First-principles data

Q: What does ωB97M-V//ωB97X-D3(BJ) give for gaseous BMe3(AsH3) (name: (arsine)trimethylboron)?
A: The contribution of arsenic 4p atomic orbitals to the molecular orbital holding the excess electron in the dissociated anion is 65 %, the contribution of hydrogen 1s atomic orbitals to the molecular orbital holding the excess electron in the dissociated anion is 16 %, the contribution of boron 2p atomic orbitals to the molecular orbital holding the excess electron in the dissociated anion is 11 % and the RMS orbital radius r$_{rms}$ of the additional electron in the fragmented negative ion is 2.3 Å.